Calculated properties

Compound & Case & Theory & Remark & Result \\
\hline
bare Si(001)(2×1) in a four-dimer periodic model & reaction AsH3(g) → AsH2* + H* (dissociative adsorption) at the two atoms of one dimer (bare Si and bare Si), lateral cell area of 1.18 nm² & transition-state theory on RPBE//r²SCAN+rVV10 & r2SCAN+rVV10 missed its lab check on barriers & log10 of the rate constant of crossing the barrier in s⁻¹ (from the adsorbed state, 800 °C) 10.5; log10 of the rate constant of crossing the barrier in s⁻¹ (from the adsorbed state, 1000 °C) 10.8 \\
α-cristobalite SiO2(101) with 4.9 single silanols per nm² & reaction W(CO)6 → W(CO)5* + CO (neutral ligand's displacement), 1.63 nm² cell & transition-state theory on r²SCAN+rVV10 & not checked against measurements & log10 of the rate constant of crossing the barrier in s⁻¹ (from the adsorbed state, 300 °C) -0.4; log10 of the rate constant of crossing the barrier in s⁻¹ (from the adsorbed state, 400 °C) 1.6 \\
Si(001)-2x1:H containing one surface Ge atom, placed at the closest like site that is not a bonded neighbour of the reaction site & reaction H* + H* → H2(g) (recombinative desorption) at the two atoms of one dimer (Si-H and Si-H), lateral cell area of 2.36 nm² & transition-state theory on HSE06-D3(BJ)//r²SCAN+rVV10 & r2SCAN+rVV10 missed its lab check on barriers & log10 of the rate constant of crossing the barrier in s⁻¹ (400 °C) -5.9; log10 of the rate constant of crossing the barrier in s⁻¹ (600 °C) -1.5; log10 of the rate constant of crossing the barrier in s⁻¹ (800 °C) 1.3; log10 of the rate constant of crossing the barrier in s⁻¹ (1000 °C) 3.3 \\